Computed values

[r²SCAN] ZrIn3 in Fmmm: lattice constant a = 6.012 Å, length of lattice vector b = 6.019 Å, c lattice constant = 9.896 Å, theoretical density = 8.082 g/cm³, average nearest-neighbor distance = 3.006 Å, mean Zr–neighbor distance (12 nearest neighbors) = 3.178 Å
[GGA-PBEsol] ZnCd2HgSe4 in Cm: cell volume per atom = 27 Å^3/atom
[r²SCAN] ordered ZnGeP1.5Sb0.5 in C2, monoclinic, -2.4% uniaxial deformation along [010]: cell volume per atom = 22 Å^3/atom
[rVV10] LaSe2Cl2 in C2/m, monoclinic: ω_max(Γ) of the simulation cell = 309.2 cm-1
[HSE12] SrNiAuCd in R3m, rhombohedral: lowest zone-center optical phonon frequency (negative if imaginary) = 67.87 cm-1
[r²SCAN] Mn2FeSi in F-43m, cubic (remark: not the ground state; doubtful: the run may have ended in a false, metastable or unconverged electronic or spin state): near-Fermi-level density of states (DOS, window half-width ≈ 0.2 eV) = 0.466 states/eV per atom, Fermi-surface average of v_F = 4.119 10⁵ m/s, electron spin polarization in an energy window around E_F = 32.20 %, largest local spin magnetic moment μ_spin = 3.321 Bohr magnetons
[HSE] LaCuGa2Al in I-4m2, on the lattice of LaAgGa2Al: near-Fermi-level density of states (DOS, window half-width ≈ 0.2 eV) = 0.218 states/eV per atom
[optPBE-vdW] Cu2Al3 in P-3m1, trigonal, constrained to the Ru2Al3 lattice: near-Fermi-level density of states (DOS, window half-width ≈ 0.2 eV) = 0.327 states/eV per atom